At the PBEsol ΔSCF on r2SCAN+rVV10 geometries level, a surface Pt atom (bonded to O and 9 Pt, and to Ru of the adsorbate; 1.1 Å below the adsorbate-free surface's top heavy atom) beside the adsorbed product of the step Ru(dmbd)(CO)3 → C9H9O3Ru* + H* (Ru(dmbd)(CO)3 dissociates at a C-H bond of one of the diene's methyls; dmbd = 2,3-dimethylbutadiene) on Pt(111) surface with a 1/4 ML (2×2) oxygen overlayer in fcc hollow sites (0.94 nm⁻² coverage) (remark: its lab check passed, but had no case like this; the program warned about the relaxation's electronic state; the product may have lower forms) shows a core-level Pt 4f7/2 binding energy (from the Fermi level, calibrated to one measured line) of 71.38 eV and a core-level Pt 4f7/2 binding-energy shift (relative to the substrate's own line) of 0.32 eV.